ferroelectric Pca2_1 Hf0.5Zr0.5O2(001) film sandwiched between Mo(110) electrodes under short-circuit conditions, 8 cation planes thick, ordered alloy, bcc Mo strained to fit the film, abrupt single-domain model, polarization counted from cubic fluorite, with 1/6 O added for each outermost cation at its top interface, polarized toward the top interface, planes counted from the interface that the polarization points away from
functional: r2SCAN+rVV10
remark: not checked against measurements
density of states at the Fermi level in cation plane 7: 0.0077 per eV per cation
density of states at the Fermi level in cation plane 8: 0.15 per eV per cation